Simulation summary

compound & symmetry & system & theory & remark & result \\
\hline
non-crystalline InGaZnO₄ formed by cooling at 3 kelvin per picosecond & - & Ga atom (bonded to 4 O at 1.83 to 1.88 Å), defect-free, quenched sample 5 & LAK on r2SCAN geometries & such values missed their lab check; a learned potential made the glass & ⁷¹Ga quadrupole coupling constant (C_Q) 12.2 MHz \\
B at the Σ9 (221)[1-10] symmetric tilt grain boundary in fcc Ir & - & interstitial, 1.13 solute atoms per nm² & PBEsol + SOC + Landauer transport & the same calculation in r2SCAN missed its lab check on pure metals' clean boundaries; may not be converged & solute-induced increase in specific grain boundary resistance 0.015 fΩ m²; specific resistance (resistance × area) 0.686 fΩ m²; mean electron reflection probability 56.2 %; Landauer conductance per unit cross-sectional area 0.8195 ×10¹⁵ S/m² \\
indium zinc oxide (amorphous, 1 In per 1 Zn) & - & O atom (bonded to 3 In and 1 Zn; 3.57 Å from the defect) at interstitial H (charge -1; as a hydroxyl; nearest metals In at 2.7 Å, In at 2.7 Å, In at 2.9 Å, In at 3.1 Å and Zn at 3.1 Å) & r2SCAN & such values missed their lab check; a learned potential made the glass; it may ionize in a larger cell; metals trap two of the electrons, and in HSE06 such forms are almost never as stable as charge +1; includes a lasting rearrangement of the glass & ¹⁷O NMR quadrupolar coupling parameter C_Q 2.00 MHz; η (EFG) 0.13 \\
reaction NH* → H* + N* on Si-terminated ZrSi2(021) (axes c < a < b) & - & - & rev-vdW-DF2 & - & length of the breaking N-H bond in the transition state 1.50 Å; absolute value of the transition-state imaginary frequency, frozen slab 1424 cm^-1; total net Bader charge of the adsorbed species in the TS geometry -1.66 e; zero-point vibrational energy correction to the forward reaction barrier -0.17 eV \\
amorphous phase of In-Ga-Zn-O with 2:2:1 cation stoichiometry & - & Ga atom (bonded to 5 O at 1.84 to 2.11 Å), defect-free, quenched sample 5 & LAK on r2SCAN geometries & such values missed their lab check; a learned potential made the glass; the sign means little, as η is near 1 & ⁷¹Ga quadrupole coupling constant (C_Q) 27.5 MHz \\
interstitial N in the Rh(110) subsurface & - & 1.6 N atoms/nm², most stable site 2.15 to 4.3 Å deep & rev-vdW-DF2 & - & height of N relative to the top atomic plane of the clean surface -3.87 Å; distance between N and the closest Rh atom 1.99 Å; atoms-in-molecules (AIM) charge of nitrogen -0.83 e \\
CuAl2 & I4/mcm & I migration by the interstitial mechanism, on the way I takes a site of Al and pushes that atom out, in the slowest direction, within the (001) plane & PBEsol + harmonic transition-state theory on rescaled r2SCAN geometries and vibrations & not checked against measurements; the small cell strains the interstitial, raising its energy; the small cell strains the saddle, raising its energy; the whole cell distorts at a saddle, so it may depend much on the cell's size; one saddle of the network is mostly a move of host atoms, with an assumed prefactor; most of the impurity would be trapped at vacancies, so a measured diffusivity would be lower & base-10 logarithm of the diffusivity D (m²/s) at 100 °C -25.9; base-10 logarithm of the diffusivity D (m²/s) at 400 °C -17.4; base-10 logarithm of the diffusivity D (m²/s) at 800 °C -13.4; diffusion Ea (local Arrhenius slope, 400 °C) 1.42 eV; log10 D0 (D0 in m²/s, T = 400 °C) -6.7 \\
amorphous Al2O3 with 7.2 OH per nm² & - & B atom (in B2H6; bonded to 3 H, and to O of the surface) of reacted B2H6 (rearranged), coverage 0.90 per nm² & HSE06 ΔSCF on r2SCAN+rVV10 geometries & its lab check passed, but had no case like this; one small patch, and a learned potential made the glass; the surface is metastable, as it has a lower form; other products may be lower & B 1s core ionization energy (relative to the vacuum level of the surface with no adsorbate, calibrated using one experimental peak) 195.39 eV \\
2H-AlN & - & Taᵢ, charge +5, no free-carrier scattering, averaged over directions & HSE06 (partly with r2SCAN force constants) + T-matrix and Boltzmann transport & the same calculation in r2SCAN missed its lab check on dopants that give free carriers; the defect's scattering is probably a little low & defect density required to reduce the lattice thermal conductivity by 10% at 300 K 1.3e+18 cm^-3; defect density required to reduce the lattice thermal conductivity by 50% at 300 K 1.8e+19 cm^-3 \\
gaseous GaHF2 & - & - & rev-vdW-DF2//r2SCAN+rVV10 & only r2SCAN+rVV10 has a lab check's verdict & E(dimer) − 2E(monomer), per dimer -1.54 eV \\
Ti(NH₃)Cl₃* → Ti(HCl)(NH₂)Cl₂* on N/Ti-terminated TiN(100) & - & - & optB88-vdW//rev-vdW-DF2 & the same calculation in rev-vdW-DF2 missed its lab check; further bonds break past the saddle & activation barrier relative to the adsorbed reactant 1.83 eV \\
the aqueous oxidation of the Si-Ge bond of Si(OSiH3)2(GeH3)-GeH3 (a cluster model of SiGe under its native oxide) by H2O2 & - & 3 further explicit waters, etchant at 1 mol/L, multistep oxidation & PBE0-D3(BJ)/SMD//B3LYP-D4 & this method missed its lab check; the change with temperature is unreliable; ωB97M-V's barriers for Ge and SiGe are far above those from measured etch rates & log10(k_Eyring/s⁻¹) per bond at 80 °C with 1 mol/L etchant -2.1 \\